DFT results

We ran transition-state theory with Eckart tunneling on ωB97M-V//ωB97X-D3(BJ) on the gas-phase protolysis CoCp2 + CH3OH → Co(CH3O)Cp + CpH (remark: this method missed its lab check on rates; needs a change of spin, so may be far slower) and found that its log10 of the reaction probability per collision (100 °C, quartet path, high-pressure limit) is -13.7, its log10 of the reaction probability per collision (200 °C, quartet path, high-pressure limit) is -11.6, its log10 of the reaction probability per collision (300 °C, quartet path, high-pressure limit) is -10.2 and its log10 of the reaction probability per collision (400 °C, quartet path, high-pressure limit) is -9.2.
We ran transition-state theory on rev-vdW-DF2//r2SCAN+rVV10 on the reaction Ru(dmbd)(CO)3 → Ru(dmbd)(CO)2* + CO* (Ru(dmbd)(CO)3 = tricarbonyl(2,3-dimethylbutadiene)ruthenium) at a full inhibitor layer of aniline (bound by aniline → C6H6N* + ½ H2; 1.9 per nm²), less one molecule per cell, on clean ruthenium (0001) surface (at a gas pressure of 10 Pa, in a 1.57 nm² simulation cell) (remark: not checked against measurements; an upper limit; with estimated vibrations) and found that its log10 of the fraction of impinging molecules that react at 250 °C is 0.0.